Within r2SCAN, HfPd6Cu2 in C2/m, No. 12 is found to have a mean Bader charge (Hf) of 1.83 e, a mean Bader charge (Pd) of -0.34 e and a mean Bader charge (Cu) of 0.09 e.
Within HSE06, CsVO2(SO4) in Pbcm, No. 57 is found to have a computed band gap of 3.34 eV.
Within HSE06, Sr2NiCmO6 in Fm-3m, No. 225 is found to have a computed gap of one spin of 5.19 eV.
Within r2SCAN+rVV10, YZrSb in I4/mmm is found to have a field gradient Vzz (Sb) of 2.29 ×10²¹ V/m², a field gradient's asymmetry (Sb) of 0.00, a quadrupole coupling size (Sb) of 30.0 MHz and a highest NQR line (Sb) of 9.01 MHz.
Rb3Pa2USe6 in C2/m, No. 12 was studied in r2SCAN+rVV10, where its mean Bader basin volume (Rb) equals 27.8 Å³, its mean Bader basin volume (Pa) equals 22.8 Å³, its mean Bader basin volume (U) equals 23.1 Å³ and its mean Bader basin volume (Se) equals 35.9 Å³.
Within r2SCAN, Remeika phase Pr3Co4Sn13 is found to have a formation energy of -0.28 eV/atom.
Within r2SCAN + SOC, SrCd2MnF8 in I-4 is found to have a magnetic anisotropy constant of -0.0082 MJ/m³, a magnetic anisotropy energy of -0.0084 meV per magnetic atom and a spin magnetisation of 0.36 T.
Within r2SCAN, K2LiIrF6 in Fm-3m, No. 225 is found to have a bulk over shear modulus of 2.29, a longitudinal sound speed of 4.24 km/s, a transverse sound speed of 2.23 km/s, a mean sound speed of 2.50 km/s, a Debye temperature of 315 K and a minimum lattice thermal conductivity of 0.87 W/(m K).
Within r2SCAN+rVV10, Ca2IClF2 in P4mm, No. 99 is found to have an energy above hull of 21 meV/atom, a cohesive energy of 4.81 eV/atom, a density of 3.82 g/cm³ and a formation energy with spin-orbit coupling of -3.315 eV/atom.
NaCeIn2Br6 in R3, No. 146 was studied in r2SCAN+U, where its electrons per atom (filled shells, Br 4p) equals 5.4 and its band centre from the valence band top (filled shells, Br 4p) equals -2.34 eV.
Within r2SCAN, TiNb(PO4)3 in R3c is found to have a formation energy of -2.71 eV/atom.
Within r2SCAN + SOC, Rb2AgVSe4 in Fddd is found to have a valence spin splitting of 0.00 meV, a valence spin splitting coefficient α of 0.00 eV Å, a conduction spin splitting of 0.00 meV and a conduction spin splitting coefficient α of 0.00 eV Å.